First-principles data

CsCl-type TmCd (Pm3̄m, cubic) was studied in PBEsol+SOC, where its density of states within about 0.2 eV of the Fermi level equals 4.717 states/eV per atom, its largest spin moment on one atom equals 1.124 μB and its largest orbital moment on one atom, in size equals 2.155 μB.

Within DFT-r2SCAN, Zn at the In position (Zn_{In}) in InCoF₆ (R3̄, rhombohedral) (1 out of 4) (remark: doubtful: the run may have ended in a false, metastable or unconverged electronic or spin state) is found to have a density of states within about 0.4 eV of the Fermi level of 0.239 states/eV per atom and a spin polarisation near the Fermi level of -81.79 %.

The (110) surface of PtAuAgZn (P4mm) (6.1 Å film) was studied in DFT-r2SCAN, where its density of states within about 0.2 eV of the Fermi level equals 0.399 states/eV per atom.

Within HLE17, ZrSnS₄ (Pmc2₁, orthorhombic) is found to have a mean electron effective mass of 0.59 m_e.

Within MACE-MPA-0 (machine-learned potential), Sn₄SeS₄ (I4/m, tetragonal) is found to have a formation energy of -0.38 eV/atom.

Sr at the La position (Sr_{La}) in LaPtAuAl₅ (Imm2, orthorhombic) (1 out of 4) was studied in MS0, where its density of states within about 0.4 eV of the Fermi level equals 0.285 states/eV per atom.

As substituting for Se (site 2 of 3) in NiV2Se6 (C2/m) (1 in 18) was studied in DFT (LDA) (remark: doubtful: it includes the strain energy of another functional's geometry), where its substitution energy equals 0.99 eV.

Cl substituting for S (site 5 of 6) in HgZn5S6 (P3m1) (1 in 24) was studied in BEEF-vdW (remark: doubtful: it includes the strain energy of another functional's geometry), where its substitution energy equals 0.78 eV.

BaAl₄O₇ (C2/c, monoclinic) was studied in EV93, where its mean electronic relative permittivity equals 2.750 and its long-wavelength refractive index (mean over directions) equals 1.658.

Ir5AuZn6 (Immm) was studied in DFT-PBEsol, where its density of states within about 0.4 eV of the Fermi level equals 0.544 states/eV per atom.

Within DFT-PBEsol, a (110) film of Co4Cu (about 12 Å thick ({210} on the underlying cubic axes), with Pt for the outermost Co) is found to have a mean distance to the nearest neighbour of 2.441 Å, a height between the outermost atoms of 11.05 Å and a distance from a replaced site to the nearest atom of the rest of the film of 2.477 Å.

Within MACE-MPA-0 (machine-learned potential), MoNi2 (I4/mmm) is found to have a volume of 12.5 Å³/atom.

Sc2Mn2PbSi (Imma) was studied in HISS, where its net magnetic moment equals 1.29 μB/atom.

the Pt₅NiGe₃(010) surface (Amm2, orthorhombic) (thickness t = 17.3 Å) was studied in r2SCAN+rVV10, where its density of states within about 0.2 eV of the Fermi level equals 0.269 states/eV per atom.

Within PET-OMat-S (machine-learned potential), Na₃VBr₆ (C2, monoclinic) is found to have a lowest optical phonon at the zone centre (negative if imaginary) of 39.63 cm⁻¹.

Within DFT-PBEsol, CoNiB₂ (Pmc2₁, orthorhombic) is found to have a formation energy of -0.38 eV/atom.